We ran r2SCAN+D4 on monoclinic Ga₂AlB₂P₅ (010) (space group Cm) (3.5 Å thick layer) and found that its electron affinity χ is 3.91 eV. When rhombohedral Cd₃Hg₂SeTe₄ (11-20) (space group R3m) (6.8 Å thick layer) is calculated with DFT-PBEsol, the electron affinity χ is 4.00 eV. We ran hybrid DFT (HSE06) on wolframite-type gallium niobate (010) (16.7 Å thick layer) and found that its electron affinity χ is 3.93 eV. When the (010) surface of ScInZnSe3 (space group P21/m) (5.8 Å film) is calculated with TASK, the electron affinity χ is 2.93 eV. When the (010) surface of BaN3Cl (space group P21/m) (6.7 Å film) is calculated with HISS, the electron affinity χ is 0.97 eV. We ran HISS on trigonal Ba₂SeH₂ (10-11) (space group P-3m1) (10.4 Å thick layer) and found that its electron affinity χ is 0.64 eV. We ran rVV10 on a freestanding sheet of monoclinic W₂Se₃Te (space group P2/m) (2-layer slab) and found that its electron affinity χ is 3.62 eV. We ran SCAN on zinc blende aluminum arsenide (110) (space group F-43m) (10.0 Å thick layer) and found that its electron affinity χ is 4.47 eV. In the lab, AlAs (F-43m) shows an electron affinity of 3.5 eV (approximate value). We ran hybrid DFT (HSE06) on a sheet of Ge2Sb4STe7 (space group Pm) (1 layer) (remark: doubtful) and found that its electron affinity χ is 4.96 eV. We ran DFT (r2SCAN) on rhombohedral HNiOCl (010) (space group R3m) (9.7 Å thick layer) and found that its electron affinity χ is 4.89 eV. We ran DFT-PBEsol on the (001) surface of KAuS3 (space group C2/c) (3.4 Å film) and found that its electron affinity χ is 2.87 eV. When hexagonal GaAl₂As₃ (10-10) (space group P6₃mc) (10.4 Å thick layer) is calculated with DFT-PBEsol, the electron affinity χ is 4.03 eV. When trigonal SrCoSeO₆ (11-20) (space group P312) (4.9 Å thick layer) is calculated with hybrid DFT (HSE06), the electron affinity χ is 5.36 eV. We ran DFT (r2SCAN) on orthorhombic La₃ScO₆ (010) (space group Amm2) (14.0 Å thick layer) and found that its electron affinity χ is 1.46 eV. We ran PBEsol+D3(BJ) on the (001) facet of cubic calcium nitride fluoride (Ca₂NF) (space group Fd-3m) (4.9 Å thick layer) and found that its electron affinity χ is 0.43 eV. When monoclinic NaO₂Br (010) (space group P2₁/c) (11.3 Å thick layer) is calculated with DFT (r2SCAN), the electron affinity χ is 2.48 eV. When monoclinic Zr₂NiS₄ (010) (space group Cm) (9.1 Å thick layer) is calculated with r2SCAN+rVV10, the electron affinity χ is 4.44 eV. We ran MVS on the (010) surface of Sr2HfTe4 (space group Pbam) (13.1 Å film) and found that its electron affinity χ is 3.52 eV. When monoclinic LaY₃S₆ (010) (space group P2₁/m) (6.0 Å thick layer) is calculated with DFT (r2SCAN), the electron affinity χ is 3.62 eV. When orthorhombic Al₃P₂Sb (010) (space group Imm2) (12.1 Å thick layer) is calculated with DFT (r2SCAN), the electron affinity χ is 4.26 eV. We ran HSEsol on tetragonal BeCd₃Te₄ (100) (space group I-42m) (6.3 Å thick layer) and found that its electron affinity χ is 4.45 eV. When the (001) facet of monoclinic silver sulfite (Ag₂SO₃) (space group P2₁/c) (4.7 Å thick layer) is calculated with DFT (r2SCAN), the electron affinity χ is 3.34 eV. When monoclinic Sc₄N₂Se₃ (010) (space group C2/m) (7.3 Å thick layer) is calculated with hybrid DFT (HSE06), the electron affinity χ is 2.95 eV. We ran DFT (r2SCAN) on tetragonal HfAuN (100) (space group I4/mmm) (3.9 Å thick layer) and found that its electron affinity χ is 3.94 eV. When a freestanding sheet of rhombohedral TaSe₂H (space group R3m) (2-layer slab) is calculated with LAK, the electron affinity χ is 3.58 eV. We ran mTASK on the (11-20) surface of LuBiO2 (space group R-3m) (3.4 Å film) and found that its electron affinity χ is 3.15 eV. When rhombohedral Pb₄CdSTe₄ (11-20) (space group R-3m) (6.6 Å thick layer) is calculated with DFT-PBEsol, the electron affinity χ is 4.37 eV. When tetragonal InGaAs₂ (100) (space group P-4m2) (10.4 Å thick layer) is calculated with hybrid DFT (HSE06), the electron affinity χ is 3.89 eV. We ran DFT (r2SCAN) on the (001) surface of InTaO4 (space group C2/m) (13.2 Å film) and found that its electron affinity χ is 5.69 eV. When tetragonal RbIF (101) (space group I4/mmm) (8.1 Å thick layer) is calculated with DFT (LDA), the electron affinity χ is 3.09 eV. When Se substituting for Cl in a sheet of InAlCl6 (1 in 24) is calculated with DFT (r2SCAN) (remark: doubtful), the electron affinity χ is 6.08 eV. We ran DFT (r2SCAN) on the (100) facet of tetragonal rubidium tetrachlorochromate(II) (Rb₂CrCl₄) (space group I4/mmm) (5.0 Å thick layer) and found that its electron affinity χ is 3.54 eV.